Simulation summary

Calculations on Ra₄SrH₁₀ [R3̄m] with r2SCAN shifted to the HSE06 gap yield a static index of refraction (electronic only) of 1.82, a high-frequency dielectric constant ε∞ of 3.32, a n at 589 nm of 1.90, a Δn (long-wavelength limit) of 0.001, a birefringence at a wavelength of 589 nm of 0.002 and a photon energy at which the direct absorption coefficient reaches 1 μm⁻¹ of 2.89 eV.